First-principles data

HSE06 with spin-orbit coupling, on the junction's k-mesh gives AlSiP [P3m1] (donors: 5, acceptors: 5, bias: 0.3) a theoretical band gap of the junction's crystal, with spin-orbit coupling of 1.62 eV.
HSE06 with spin-orbit coupling, on the junction's k-mesh predicts that α-Ga2O3 has a theoretical band gap of the junction's crystal, with spin-orbit coupling of 4.70 eV.
HSE06 with spin-orbit coupling, on the junction's k-mesh gives inverse spinel MgGa2O4 [Imma] a theoretical band gap of the junction's crystal, with spin-orbit coupling of 4.55 eV.
HSE06 with spin-orbit coupling, on the junction's k-mesh gives monoclinic In2Te2Se [Cc] a theoretical band gap of the junction's crystal, with spin-orbit coupling of 1.49 eV.
HSE06 with spin-orbit coupling, on the junction's k-mesh gives cubic PtIn6Ge2O9 [Fm-3m] a theoretical band gap of the junction's crystal, with spin-orbit coupling of 2.48 eV.
HSE06 with spin-orbit coupling, on the junction's k-mesh gives trigonal InGeSe3 [P-31m] (plane: (1 0 0), donors: 10, acceptors: 10, bias: 0.3, permittivity: 4.25) a theoretical band gap of the junction's crystal, with spin-orbit coupling of 1.49 eV.
HSE06 with spin-orbit coupling, on the junction's k-mesh gives triclinic BaSi7P10 [P1] a theoretical band gap of the junction's crystal, with spin-orbit coupling of 1.33 eV.
HSE06 with spin-orbit coupling, on the junction's k-mesh gives rhombohedral Sr3Sb2Te2S4 [R-3m] a theoretical band gap of the junction's crystal, with spin-orbit coupling of 1.02 eV.
HSE06 with spin-orbit coupling, on the junction's k-mesh predicts that orthorhombic Mg2TaN3 [Cmc2_1] has a theoretical band gap of the junction's crystal, with spin-orbit coupling of 4.13 eV.
HSE06 with spin-orbit coupling, on the junction's k-mesh gives orthorhombic Mg2OS [Pmmn] a theoretical band gap of the junction's crystal, with spin-orbit coupling of 4.36 eV.
HSE06 with spin-orbit coupling, on the junction's k-mesh predicts that rocksaline MgMoN2 (plane: (1 1 0), donors: 5, acceptors: 5, bias: 0.3) has a theoretical band gap of the junction's crystal, with spin-orbit coupling of 1.23 eV.
HSE06 with spin-orbit coupling, on the junction's k-mesh gives Cu3Mg2AsO6 [R-3c] a theoretical band gap of the junction's crystal, with spin-orbit coupling of 2.56 eV.
HSE06 with spin-orbit coupling, on the junction's k-mesh gives matlockite-type CaClF a theoretical band gap of the junction's crystal, with spin-orbit coupling of 7.25 eV.
HSE06 with spin-orbit coupling, on the junction's k-mesh predicts that Rb3CuTe2 [R-3c] has a theoretical band gap of the junction's crystal, with spin-orbit coupling of 2.62 eV.
HSE06 with spin-orbit coupling, on the junction's k-mesh gives tetragonal Mg2SnSiN4 [I-4] a theoretical band gap of the junction's crystal, with spin-orbit coupling of 3.42 eV.
HSE06 with spin-orbit coupling, on the junction's k-mesh gives orthorhombic Na4Ba3P4 [Immm] a theoretical band gap of the junction's crystal, with spin-orbit coupling of 0.92 eV.